First-principles data

Calculations on the etch step (*O)2SiF2 + ClF3(g) → (*O)SiF3 + *OClF2 (ClF3 breaking the Si-O back bond) on α-quartz SiO2(0001) with 9.7 F per nm² (lateral cell area of 1.44 nm²) with r2SCAN+rVV10 (remark: this method missed its lab check on barriers; a lower path may exist) yield a reaction barrier with respect to the adsorbed reactant of 1.32 eV, a transition-state energy relative to the separated reactants of 0.99 eV and a highest overall barrier between any state and a later state on the energy profile of 1.32 eV.